DFT results

K2Ag2GeS4(001) slab in Fddd, no. 70, 15.5 Å thin film | PBEsol | surface energy γ: 0.21 J/m2
NbMnIrAl(110) slab in F-43m, no. 216, 8.6 Å thin film | r²SCAN (remark: doubtful) | surface energy γ: 1.94 J/m2
La2PtN2(001) slab in I4/mmm, no. 139, 12.6 Å thin film | r²SCAN+rVV10+SOC | surface energy γ: 1.64 J/m2
Cu2HgIn2S5(010) slab in Cm, no. 8, 3.9 Å thin film | PBEsol | surface energy γ: 0.38 J/m2
Ga3N2P(100) slab in Imm2, no. 44, 8.5 Å thin film | r²SCAN | surface energy γ: 1.07 J/m2
ZrAuGa(001) slab in Pnma, no. 62, 11.8 Å thin film | PBEsol | surface energy γ: 2.08 J/m2
In3GaP3Sb(010) slab in Amm2, no. 38, 16.7 Å thin film | r²SCAN | surface energy γ: 0.74 J/m2
Ce2SeF4(10-11) slab in R-3m, no. 166, 3.5 Å thin film | SOGGA (remark: doubtful: it includes the strain energy of another functional's geometry) | surface energy γ: 0.65 J/m2
Rb2TaCl6(111) slab in Fm-3m, no. 225, 11.5 Å thin film | PBEsol | surface energy γ: 0.07 J/m2
K2HgGeSe4(100) slab in I-42m, no. 121, 4.0 Å thin film | PBEsol | surface energy γ: 0.24 J/m2
Hf5N4(100) slab in I4/m, no. 87, 14.2 Å thin film | PET-OMAD-S (machine-learned potential) | surface energy γ: 2.10 J/m2
AlSb(100) slab in P4_2/mnm, no. 136, 15.0 Å thin film | PET-MAD-S 1.6 (machine-learned potential) | surface energy γ: 0.46 J/m2
PtPdTeSe3 in Pc, (010) surface, 12.0 Å film | PBEsol | surface energy γ: 0.68 J/m2
LaCuAlSi2(100) slab in I-4m2, no. 119, 8.1 Å thin film | PBEsol | surface energy γ: 1.22 J/m2
HfRhNiSn(110) slab in F-43m, no. 216, 9.0 Å thin film | r²SCAN | surface energy γ: 1.47 J/m2
Rb2ZnAsH(010) slab in P2_1/m, no. 11, 8.4 Å thin film | BEEF-vdW (remark: doubtful: it includes the strain energy of another functional's geometry) | surface energy γ: 0.40 J/m2
Pd8In(110) slab in I4/mmm, no. 139, 11.8 Å thin film | r²SCAN | surface energy γ: 1.69 J/m2
IrNi5(010) slab in Cm, no. 8, 3.8 Å thin film | PET-OMat-S (machine-learned potential) | surface energy γ: 2.43 J/m2
CaNbO3 in Pnma, (001) surface, 10.9 Å film | mBEEF (remark: doubtful: it includes the strain energy of another functional's geometry) | surface energy γ: 1.17 J/m2
Pd5S2(001) slab in C2/c, no. 15, 10.7 Å thin film | r²SCAN | surface energy γ: 0.77 J/m2
FeCo6Pd(11-20) slab in P3m1, no. 156, 5.0 Å thin film | HSE12 (remark: doubtful: it includes the strain energy of another functional's geometry) | surface energy γ: 1.51 J/m2
AuAsTe4(010) slab in C2/m, no. 12, 8.4 Å thin film | r²SCAN+SOC (remark: doubtful: it includes the strain energy of another functional's geometry) | surface energy γ: 0.34 J/m2
ZrNb2C2(100) slab in Immm, no. 71, 9.7 Å thin film | rVV10 (remark: doubtful: it includes the strain energy of another functional's geometry) | surface energy γ: 3.23 J/m2
NpNi2Ge2(100) slab in I4/mmm, no. 139, 4.0 Å thin film | rVV10 (remark: not the ground state) | surface energy γ: 1.35 J/m2